Simulation summary

LiLa2Rh in No. 225 by PBEsol with the coupling to phonons -> Sommerfeld coefficient 18.28 mJ/(mol K²)
KTl2 in Imma by PBEsol with the coupling to phonons -> Sommerfeld coefficient 10.34 mJ/(mol K²)
CuAuBe2 in No. 225 by PBEsol with the coupling to phonons -> Sommerfeld coefficient 3.36 mJ/(mol K²)
LaLuMg2 in No. 225 by PBEsol with the coupling to phonons -> Sommerfeld coefficient 13.72 mJ/(mol K²)